DFT results

- Sc5Ga4 [C2/m]: r²SCAN elastic constant (C44) 78.0 GPa, elastic constant (C55) 48.4 GPa, elastic constant (C66) 63.7 GPa, elastic constant (C15) -9.6 GPa, elastic constant (C25) 6.6 GPa, elastic constant (C35) -16.4 GPa